Na2MgSnS4 (space group I-4) was studied in HSE06, where its calculated E$_g$ equals 3.4 eV.

BaInPbH (space group P3m1) was studied in HSE06, where its calculated E$_g$ equals 0.1 eV.

MnNi$_2$ZnO$_6$ (space group R3) was studied in r2SCAN+U, where its calculated E$_g$ equals 1.6 eV.

Within HSE06, UBaO$_2$F$_4$ (space group C2/m) is found to have a calculated E$_g$ of 4.9 eV.

Y(CO$_3$)(OH) (space group Amm2) was studied in r²SCAN, where its calculated E$_g$ equals 5.4 eV.

Within HSE06, Cs$_2$SeCl$_6$ (space group Fm$\bar{3}$m) is found to have a calculated E$_g$ of 3.3 eV.

Y$_3$Lu$_2$Si$_3$ (space group P6$_3$/mcm) was studied in r²SCAN, where its calculated E$_g$ equals 0.0 eV.

TlBiSe2 (space group P3m1) was studied in HSE06, where its calculated E$_g$ equals 0.6 eV.